ZrNbRu2(110) surface in Fm-3m (film 9.0 angstroms in thickness) was studied in r2SCAN (remark: doubtful), where its DOS near EF (about ±0.2 eV) equals 0.564 states/eV per atom.